HfTiS4 (Pc) was studied in DFT (r2SCAN), where its shortest interatomic distance d_min equals 2.351 Å. Within DFT (PBEsol), Ga₃P₂As (Cm, #8) is found to have a shortest interatomic distance d_min of 2.341 Å. Cd₄SSe₃ (Cm, #8) was studied in DFT (PBE), where its shortest interatomic distance d_min equals 2.590 Å. monoclinic Cu₂SnS₃ was studied in DFT (r2SCAN), where its shortest interatomic distance d_min equals 2.287 Å. LaCN₂Cl (P2₁/m, #11) was studied in DFT (PBEsol), where its shortest interatomic distance d_min equals 1.219 Å. The (010) facet of AlNbO₄ (Cmmm, #65) (9.7 Å thick film) was studied in DFT (LDA) (remark: doubtful), where its shortest interatomic distance d_min equals 1.821 Å. Within DFT (r2SCAN), Mg₅Se₂Te₃ (C2/m, #12) is found to have a shortest interatomic distance d_min of 2.703 Å. Within DFT (r2SCAN), Sr₄CuCoN₄ (C2/m, #12) is found to have a shortest interatomic distance d_min of 1.669 Å.